1. WGeSi (space group I4mm), (100) surface, 9.8 Å film: r2SCAN mean nearest-neighbor separation 2.591 Å, film thickness measured between the outermost atomic centers 8.349 Å, smallest interatomic separation 2.517 Å
2. 1T-Nb2CS2, two-dimensional structure, thickness of 2 layers: PBE+D3(BJ) mean nearest-neighbor separation 2.326 Å, z_max − z_min of the atomic positions 14.14 Å, mean interlayer spacing ⟨d⟩ 8.476 Å
3. AlIr, (110)-oriented slab, thickness ~11 Å, Zr replacing the outermost Al atoms: PBEsol mean nearest-neighbor separation 2.576 Å, z_max − z_min of the atomic positions 9.277 Å, minimum distance d_min from a substitution site to any atom in the rest of the slab 2.631 Å
4. NiAs-type ZrTe, (11-20) surface plane, t_film = 5.6 Å: PBE mean nearest-neighbor separation 2.841 Å, film thickness measured between the outermost atomic centers 4.209 Å, smallest interatomic separation 2.769 Å
5. NiPtGeSi (space group P21/m, #11), (010) surface plane, t_film = 3.6 Å: PBE mean nearest-neighbor separation 2.293 Å, film thickness measured between the outermost atomic centers 3.202 Å, smallest interatomic separation 2.212 Å
6. hcp La (space group P63/mmc, #194), (10-10) surface plane, t_film = 6.3 Å: PBEsol mean nearest-neighbor separation 3.534 Å, film thickness measured between the outermost atomic centers 3.865 Å, smallest interatomic separation 3.534 Å
7. PbBr2 (space group P63mc, #186), two-dimensional structure, thickness of 3 layers: rVV10 mean nearest-neighbor separation 3.082 Å, z_max − z_min of the atomic positions 15.90 Å, mean interlayer spacing ⟨d⟩ 6.236 Å
8. ordered In0.5Al0.5Sb (space group P3m1, #156), (11-20) surface plane, t_film = 6.8 Å: PBE mean nearest-neighbor separation 2.724 Å, film thickness measured between the outermost atomic centers 5.183 Å, smallest interatomic separation 2.662 Å
9. Bi2Te2Se (space group R-3m, #166), two-dimensional structure, thickness of 2 layers: PBE+D3(BJ) mean nearest-neighbor separation 3.050 Å, z_max − z_min of the atomic positions 17.18 Å, mean interlayer spacing ⟨d⟩ 9.940 Å
10. 9R-ZnS (space group R3m, #160), (11-20) surface plane, t_film = 5.7 Å: PBEsol mean nearest-neighbor separation 2.262 Å, film thickness measured between the outermost atomic centers 4.063 Å, smallest interatomic separation 2.233 Å
11. TiHf2N3 (space group Immm, #71), (010) surface plane, t_film = 8.9 Å: PBE mean nearest-neighbor separation 2.144 Å, film thickness measured between the outermost atomic centers 6.834 Å, smallest interatomic separation 2.055 Å
12. ZnSiN2 (space group P3m1, #156), (11-20) surface plane, t_film = 6.2 Å: PBE mean nearest-neighbor separation 1.767 Å, film thickness measured between the outermost atomic centers 5.192 Å, smallest interatomic separation 1.649 Å